transition-state theory with Eckart tunneling on PBE0-D3(BJ)//ωB97X-D3(BJ) gives the gas-phase reaction HfCpCl3 + SiH3NHSiH3 → Hf(N(SiH3)2)Cl3 + CpH (second reactant: a molecular model of an imide bridge; surface modeled: silicon nitride) (remark: not checked against measurements; another of the model's groups binds in the highest saddle, which may lie too low) a log10 of the high-pressure-limit rate constant (cm³ molecule⁻¹ s⁻¹) at 100 °C of -31.6, a log10 of the high-pressure-limit rate constant (cm³ molecule⁻¹ s⁻¹) at 200 °C of -28.5, a log10 of the high-pressure-limit rate constant (cm³ molecule⁻¹ s⁻¹) at 300 °C of -26.4 and a log10 of the high-pressure-limit rate constant (cm³ molecule⁻¹ s⁻¹) at 400 °C of -24.8.
a collision-limit estimate on r2SCAN-D4//PBE0-D3(BJ) predicts that the gas-phase reaction SnF4(OH2) → SnF4 + H2O (remark: not checked against measurements) has a log10 of the upper limit to the high-pressure-limit rate constant (s⁻¹) at 200 °C of 8.1, a log10 of the upper limit to the high-pressure-limit rate constant (s⁻¹) at 300 °C of 9.5 and a log10 of the upper limit to the high-pressure-limit rate constant (s⁻¹) at 400 °C of 10.5.
HSE06 on r2SCAN geometries gives the hexagonal stacking band of 4 layers on (111) in Si (Fd-3m, no. 227) (both faces together, repeated every 50 Å) (remark: not checked against measurements; a shift away from the gap comes only from the repetition) a computed decrease in band gap of 0.100 eV, a valence band edge shift with respect to the perfect crystal of 0.142 eV and an E_CBM − E_CBM(perfect crystal) of 0.041 eV.
ωB97M-V//ωB97X-D3(BJ) predicts that the gas-phase dissociative electron attachment e⁻ + AlBr3(thf) → AlBr2(thf)⁻ + Br (thf: tetrahydrofuran) (remark: not checked against measurements) has a thermodynamic threshold energy at 0 K of 2.91 eV.
HSE06 gives Fe adsorbed on free-standing single-layer 2H-WS2 (remark: a hybrid suits the metal reservoir poorly; not checked against measurements) a defect formation energy in the neutral charge state, with the Fe chemical potential set by bcc Fe of 2.85 eV.
r2SCAN+rVV10 predicts that SiMe4 adsorbed on bare α-quartz SiO2(0001), closed by siloxane bridges (coverage 0.70 per nm², intact) has a surface deformation energy of 0.00 eV, an adsorbate strain energy (distortion/interaction analysis) of 0.01 eV, an interaction energy (E_int) of the distorted fragments, adsorbate and surface of -0.30 eV and a non-local dispersion part of the adsorption energy of -0.24 eV.
r²SCAN predicts that N on O's site in amorphous In-Ga oxide (In:Ga = 2:1) (at an O site originally bonded to Ga at 1.90 Å, In at 2.14 Å, In at 2.20 Å, In at 2.43 Å) (remark: a learned potential made the glass; not checked against measurements, and a related check on crystals missed; a single hole may be bound too weakly; one site in one model) has a correlation energy U of 0.06 eV.
rev-vdW-DF2 gives the reaction Ti(N(CH3)2)2Cl* → Ti(N(CH3)2)2* + Cl* on N/Ti-terminated TiN(100) (remark: this method missed its lab check) an activation energy (E_a) relative to the adsorbed reactant state of 1.03 eV.
r2SCAN+rVV10//rev-vdW-DF2 predicts that the elementary step SiF3N(CH3)2* + * → SiF2N(CH3)2* + F* on tetragonal MoSi2(112) with Si termination (remark: not checked against measurements) has a ΔE of reaction with adsorbates at infinite separation of -1.13 eV.
PBEsol ΔSCF on r2SCAN+rVV10 geometries gives a Ru atom (in C9H9O3Ru; bonded to 7 C) of the adsorbed product of the step Ru(dmbd)(CO)3 → C9H9O3Ru* + H* (Ru(dmbd)(CO)3 dissociates at a C-H bond of one of the diene's methyls; dmbd = 2,3-dimethylbutadiene) on bare Ru(0001) (coverage 0.99 per nm²) (remark: its lab check passed, but had no case like this; the product may have lower forms; a charge-transfer final state, so the main line may lie higher; less sure for a transition metal in a compound) a Ru 3d5/2 core-level binding energy relative to E_F (calibrated against one experimental peak) of 281.04 eV and a Ru 3d5/2 binding energy shift relative to the substrate peak of 1.05 eV.
r²SCAN predicts that an O atom (bonded to 4 In; 2.90 Å from the defect) at an O vacancy holding two H (charge 0; as two H on metals; the missing O was bonded to 3 In; nearest metals In at 1.9 Å, In at 2.1 Å, In at 2.1 Å, In at 3.7 Å and In at 3.7 Å) in amorphous In-Ga-O with In:Ga = 3:1 (remark: such values missed their lab check; a learned potential made the glass) has a ¹⁷O quadrupole coupling constant (C_Q) of 4.25 MHz and an asymmetry η_Q of the quadrupole coupling tensor of 0.54.
r2SCAN ΔSCF predicts that interstitial W (W_i) in m-HfO2 (charge +2, atom: O with 1 W at 2.16 Å, 4 Hf at 2.18 to 2.82 Å and 1 O at 2.60 Å, 2.2 Å from the defect) (remark: such values missed their lab check) has an oxygen 1s core-electron binding energy minus its value at the same site in the defect-free lattice of 0.83 eV, an O 1s XPS chemical shift vs. the mean of all oxygen sites in the defect-free crystal of 1.07 eV, an O 1s BE shift due to initial-state effects, relative to the same lattice site in the pristine bulk of 1.04 eV and a final-state relaxation contribution to the O 1s BE shift from the perfect-lattice value at the same site of -0.21 eV.
PBEsol gives S at the Rh(111)/TaN(0001) coincidence interface with Ta-terminated WC-type TaN (one solute atom per 1.00 nm², matched at 16:13 surface cells, rotated by 13.9°, TaN strained by 1.5% and 1.5%) (remark: the same calculation in r2SCAN missed its lab check; an idealized interface, with no sites tried inside the TaN; the conductor would break within itself first) a ΔW_sep per solute atom (Rice-Wang), solute on the Rh fracture surface, negative for embrittlement of -2.71 eV.
RPBE//rev-vdW-DF2 gives the elementary step *SiClN(C(CH3)(NCH3))(CH3) → *SiN(C(CH3)(NCH3))(CH3) + *Cl over IrSi(011) (Si-terminated, cell with b < a < c) (remark: the saddle has no imaginary mode on a rigid slab) an activation energy (E_a) relative to the adsorbed reactant state of 0.52 eV.
r2SCAN+rVV10 predicts that a rearranged form of bare β-Ga2O3(010), after adsorbing 5.1 HCl per nm² (1.37 nm² cell) (remark: a rebuilt layer, which a real surface needn't reach) has a mean QTAIM (Bader) atomic charge in the starting surface, surface Ga subsequently bonded to 1 added Cl of 1.93 e, a q_Ga from Bader analysis, averaged over surface Ga with 1 bonded added Cl, after modification of 1.91 e, a ⟨d(Ga–O)⟩ of the intact back bonds before modification for surface Ga bonded to 1 of the added Cl atoms of 1.978 Å and a final mean length of surviving Ga–O back bonds at surface Ga coordinated by 1 added Cl of 1.917 Å.
HSE06 (partly with r2SCAN force constants) + T-matrix and Boltzmann transport gives a substitutional Si impurity at the Be site (Si_Be) in α-BeO (neutral, 1e20 defects/cm³, averaged over directions) (remark: the same calculation in r2SCAN missed its lab check) a phonon thermal conductivity at 300 K with the defect's mass mismatch but unchanged force constants of 245 W/(m·K) and a phonon thermal conductivity at 300 K with defect-induced force-constant changes but no mass difference of 140 W/(m·K).